DFT results

gas-phase dissociative ionization e⁻ + SnCl4(OMe2) → SnCl4⁺ + Me2O + 2 e⁻
functional: B2GP-PLYP-D3(BJ)//ωB97X-D3(BJ)
remark: not checked against measurements
thermodynamic energy threshold E_thr at 0 K: 11.66 eV

β-Si3N4(0001) surface with 6.0 NH2/nm² and 6.0 NH/nm², reaction N-H* + WCl5 → N-WCl4* + HCl (first ligand exchange), slab model with a 1.50 nm² lateral cell
functional: RPBE//r2SCAN+rVV10
remark: not checked against measurements; includes a rearrangement after desorption; other bonds change too
desorption energy of the volatile product: -1.29 eV

the reaction Al(N(CH3)2)2(CH3)* → Al(N(CH3)2)2* + CH3* on Al-terminated γ-TiAl(110)
functional: rev-vdW-DF2
remark: this method missed its lab check; the saddle has no imaginary mode on a rigid slab
intrinsic activation energy of the surface step, from the adsorbed reactant: 0.74 eV
transition-state energy relative to the gas-phase reactant: -1.91 eV

sodium–copper neutral-atom pair in isolation, lowest-energy state found, with respect to the isolated atoms
functional: scalar-relativistic PBE0
remark: not checked against measurements
interatomic potential at 0.45 Å: 853.6 eV
interatomic potential at 0.5 Å: 625.1 eV
interatomic potential at 0.6 Å: 356.9 eV
interatomic potential at 0.7 Å: 216.7 eV
interatomic potential at 0.8 Å: 134.3 eV
interatomic potential at 0.9 Å: 81.53 eV